Computed values

PBE0-D3(BJ) predicts that the gas-phase reaction BiMe2(NEtMe) → BiMe2 + NEtMe (remark: not checked against measurements) has a BDE_298 of 167.5 kJ mol⁻¹ and a reaction entropy at 298 K and 1 bar of 196 J/(mol K).